Simulation summary

Experiment gives NbN (phase not stated) a work function of 3.92 eV. Within PBEsol, the (10-10) surface of δ′-NbN [P63/mmc] (5.1 Å film) is found to have a work function of 3.60 eV. In experiments on Sb (rhombohedral, R-3m), the work function is 4.6 eV. The (0001) surface plane of A7 Sb (14.7 Å film) was studied in PBE, where its work function equals 4.25 eV.